| Compound | System | Theory | Shortest S-Cu distance [Å] | Bader charge of the S solute [e] | Expansion normal to the boundary, relative to the clean one [Å] |
|---|---|---|---|---|---|
| S at the Σ17 (410)[001] symmetric tilt grain boundary in fcc Cu | substituting for Cu, 1.26 solute atoms per nm² | DFT (r2SCAN) | 2.28 | -0.78 | 0.01 |